Simulation summary

According to DFT-HSE06, Mn₂FeRuNi₂Ga₂ (P4̄m2) (remark: doubtful) has a mixing enthalpy with respect to F4̄3m MnRuNiGa and F4̄3m MnFeNiGa of -73.13 meV per atom.